When S_Mo[0] in MoTaS4 (P-6m2, No. 187) (24-atom simulation cell, with respect to the elemental phases) is calculated with optB86b-vdW (remark: doubtful: it includes the strain energy of another functional's geometry), the formation energy is 5.46 eV.
When a neutral Al-on-Sc antisite (site 2 of 2) in Sc2InAlN4 (P2/m) (32-atom cell, from the pure elements) is calculated with PET-OMat-S+D3(BJ) (machine-learned potential), the formation energy is 1.62 eV.
When V_P[0] (site 1 of 2) in Ga4NP3 (P-4m2, No. 115) (32-atom simulation cell, with respect to the elemental phases) is calculated with DFT-PBEsol (remark: doubtful: it includes the strain energy of another functional's geometry), the formation energy is 2.81 eV.
We ran PET-OMat-S (machine-learned potential) on a neutral Al interstitial in Ga3AlP4 (Amm2) (32-atom cell, from the pure elements) and found that its formation energy is 2.73 eV.
We ran MACE-MPA-0+D3(BJ) (machine-learned potential) on V_Mg[0] in cubic dimagnesium germanide (24-atom host supercell, Ge-rich regime) and found that its formation energy is 1.17 eV.
We ran MACE-MPA-0 (machine-learned potential) on V_Sc[0] in InTaScC (P-6m2, No. 187) (32-atom simulation cell, with respect to the elemental phases) and found that its formation energy is 3.54 eV.
When Si_i[0] in Cu4Zr3Si2 (P31m, No. 157) (27-atom simulation cell, with respect to the elemental phases) is calculated with PET-OMAD-S (machine-learned potential), the formation energy is 1.78 eV.
When H_i[0] in moncheite (platinum ditelluride) (27-atom host supercell, Te-rich regime) is calculated with DFT-PBE (remark: doubtful: it includes the strain energy of another functional's geometry), the formation energy is 1.05 eV.
We ran MACE-MPA-0+D3(BJ) (machine-learned potential) on a neutral Se vacancy in beta-InSe (P63/mmc) (32-atom cell, In-rich) and found that its formation energy is 1.45 eV.
We ran DFT (LDA) on V_Al[0] in ordered Ti2In0.5Al0.5C (P-6m2, No. 187) (referenced to the elemental phases, 32 atoms per supercell, biaxial ε_∥ = -1.5% in (0001)) (remark: doubtful: it includes the strain energy of another functional's geometry) and found that its formation energy is 3.12 eV.
When a neutral S vacancy in MnS (I-4m2) (under +2% of biaxial strain in the (001) plane, 32-atom cell, Mn-rich) is calculated with DFT-PBE, the formation energy is 2.52 eV.
When a neutral N vacancy (site 3 of 6) in In2Ga3AlN6 (P3m1) (48-atom cell, from the pure elements) is calculated with PET-OMat-S (machine-learned potential), the formation energy is 2.17 eV.
When V_W[0] (next to 8 Al and 2 Pt) in Al8CuPtW2 (P4/mmm, No. 123) (24-atom simulation cell, with respect to the elemental phases) is calculated with DFT (r2SCAN), the formation energy is 2.53 eV.
When Si_i[0] in ordered Sn0.1Si0.4Ge0.5 (I-4m2, No. 119) (30-atom simulation cell, with respect to the elemental phases) is calculated with DFT (r2SCAN) (remark: doubtful: it includes the strain energy of another functional's geometry), the formation energy is 4.37 eV.
We ran DFT (LDA) on Pd_i[0] in PtPdTe2 (R3m, No. 160) (28-atom simulation cell, with respect to the elemental phases) (remark: doubtful: it includes the strain energy of another functional's geometry) and found that its formation energy is -0.31 eV.
When V_Te[0] (site 1 of 4) in dialuminum tritelluride (R3, No. 146) (30-atom host supercell, Al-rich regime) is calculated with SevenNet-0+D3(BJ) (machine-learned potential), the formation energy is 0.94 eV.
We ran DFT (LDA) on Pb_i[0] in CdPbTe2 (R-3m, No. 166) (28-atom simulation cell, with respect to the elemental phases) (remark: doubtful: it includes the strain energy of another functional's geometry) and found that its formation energy is 0.32 eV.
When V_Ge[0] (site 2 of 6) in Ge3C (P3m1, No. 156) (32-atom host supercell, Ge-rich regime) is calculated with DFT-PBEsol (remark: doubtful: it includes the strain energy of another functional's geometry), the formation energy is 0.23 eV.
We ran SevenNet-0 (machine-learned potential) on V_P[0] (site 3 of 3) in ordered AlP0.6As0.4 (Cm, No. 8) (30-atom simulation cell, with respect to the elemental phases) and found that its formation energy is 3.80 eV.
When V_Se[0] in a sheet of stannic selenide (36-atom host supercell, Sn-rich regime) is calculated with PBE+D3(BJ) (remark: doubtful: it includes the strain energy of another functional's geometry), the formation energy is 1.05 eV.
When a neutral Sn vacancy in SnGeSb2Te5 (Cm) (36-atom cell, from the pure elements) is calculated with DFT-PBE, the formation energy is 1.29 eV.
When V_Ca[0] (site 2 of 2) in PbCa3F8 (P4/mmm, No. 123) (24-atom simulation cell, with respect to the elemental phases) is calculated with DFT-PBE, the formation energy is 10.95 eV.
When V_Al[0] (site 1 of 2) in Al2InSc3Sb6 (P4mm, No. 99) (48-atom simulation cell, with respect to the elemental phases) is calculated with DFT-PBE, the formation energy is 0.32 eV.
We ran PET-OMat-S+D3(BJ) (machine-learned potential) on a neutral Ge-on-Mg antisite in MgGeN2 (P3m1) (36-atom cell, from the pure elements) and found that its formation energy is 1.69 eV.